1. amorphous InGaZnO4 (a-InGaZnO4), Zn atom (bonded to 5 O; 2.60 Å from the defect) at interstitial H (charge +1; as a hydroxyl; nearest metals Ga at 2.3 Å, Ga at 2.4 Å, Zn at 2.6 Å, Zn at 2.6 Å and Ga at 2.9 Å): LAK on r2SCAN geometries (remark: such values missed their lab check; a learned potential made the glass) ⁶⁷Zn quadrupole coupling C_Q (eQV_zz/h) -29.9 MHz